First-principles data

[HISS] NbRh (Pmma), Au substituting for Rh (site 1 of 2), 1 in 12: electronic density of states near the Fermi level (within about 0.4 eV) = 0.636 states/eV per atom